Simulation summary

compound & case & method & remark & vibrational frequency in the harmonic approximation [cm⁻¹] \\
\hline
a-SiO$_2$ with 4.1 surface OH sites per nm² & band of the twist of CH2 bonded to C and Si (mixed with the rock of CH3 bonded to C; the lower in wavenumber of 2 such; one mode per cell) at the reacting site after the step O-H* + O-Si(nPr)Cl2* → (O)2Si(nPr)Cl* + HCl (earlier: Si(nPr)Cl3 binds at O-H and loses Cl as HCl), 1.5 nm² surface cell & rev-vdW-DF2 & such values missed their lab check in r2SCAN+rVV10; one small patch, and a learned potential made the glass; the product may have lower forms & 995 \\